Computed values

Formula	Symmetry	Case	Method	Formation energy [eV]
Al₃B₂N₅	R3m, #160	point defect V_Al⁰ (site 2 of 3), relative to the pure elements, supercell of 40 atoms	PET-OMat-S (machine-learned potential)	8.0
GeHfIr	P6₃mc, #186	point defect V_Ir⁰, relative to the pure elements, supercell of 36 atoms	SevenNet-l3i5 (machine-learned potential)	1.9